| compound | symmetry | system | theory | remark | result |
|---|---|---|---|---|---|
| CBr$_4$ | #15 | at 8 GPa | EV93 | - | directional harmonic mean hole mass ⟨1/m$_h$*⟩⁻¹ 1.871 m0 |
| I$_2$Br | #5 | -0.5% uniaxial strain along [100] | PBEsol+D3(BJ) | doubtful | directional harmonic mean hole mass ⟨1/m$_h$*⟩⁻¹ 0.966 m0 |
| HfH$_2$S$_2$ | #12 | - | DFT (LDA) | doubtful | directional harmonic mean hole mass ⟨1/m$_h$*⟩⁻¹ 0.356 m0 |
| AlGa$_3$S$_4$I$_4$ | #8 | - | EV93 | - | directional harmonic mean hole mass ⟨1/m$_h$*⟩⁻¹ 0.860 m0 |
| C$_{10}$H$_8$As$_3$O$_6$V | #5 | - | rVV10 | doubtful | directional harmonic mean hole mass ⟨1/m$_h$*⟩⁻¹ 4.228 m0 |
| ScAl$_2$Ga$_2$N$_5$ (scandium aluminum gallium nitride) | #119 | - | DFT-PBEsol | - | directional harmonic mean hole mass ⟨1/m$_h$*⟩⁻¹ 0.944 m0 |
| C$_4$H$_9$N$_7$ | #11 | at 2 GPa | rVV10 | doubtful | directional harmonic mean hole mass ⟨1/m$_h$*⟩⁻¹ 8.050 m0 |
| Ca$_2$AuO$_2$Cl | #166 | - | rSCAN | doubtful | directional harmonic mean hole mass ⟨1/m$_h$*⟩⁻¹ 7.450 m0 |
| BaCdAsF | #129 | - | DFT-PBEsol | - | directional harmonic mean hole mass ⟨1/m$_h$*⟩⁻¹ 0.346 m0 |
| PbCdSe$_2$ (lead cadmium selenide) | #186 | -4.5% uniaxial strain along [11-20] | DFT-PBEsol | - | directional harmonic mean hole mass ⟨1/m$_h$*⟩⁻¹ 0.256 m0; ΔE vs. the undeformed cell 6.263 meV atom⁻¹; uniaxial stress σ (positive in tension) -1.496 GPa |
| C$_{14}$H$_{12}$O$_8$S$_4$ | #2 | at 3 GPa | DFT (LDA) | - | directional harmonic mean hole mass ⟨1/m$_h$*⟩⁻¹ 2.254 m0 |
| UNi$_2$P$_2$O$_{10}$ | #2 | - | PBEsol+SOC | doubtful | directional harmonic mean hole mass ⟨1/m$_h$*⟩⁻¹ 6.097 m0 |
| Zn$_2$Al$_2$N$_2$SO | #6 | on the lattice of Zn2Ga2N2SO | DFT-PBEsol | - | directional harmonic mean hole mass ⟨1/m$_h$*⟩⁻¹ 0.521 m0 |
| Sc$_2$O$_3$ (scandium oxide) | #61 | - | DFT-PBEsol | - | directional harmonic mean hole mass ⟨1/m$_h$*⟩⁻¹ 1.347 m0 |
| CaAt$_2$ | #164 | +3% biaxial strain in the (0001) plane, other dimensions held | rev-vdW-DF2 | - | directional harmonic mean hole mass ⟨1/m$_h$*⟩⁻¹ 0.540 m0; ΔE vs. the undeformed cell 8.006 meV atom⁻¹; avg. in-plane stress (+ = tension) 0.950 GPa |
| Ga$_7$N$_2$P$_5$ | #119 | - | DFT-PBEsol | - | directional harmonic mean hole mass ⟨1/m$_h$*⟩⁻¹ 0.170 m0 |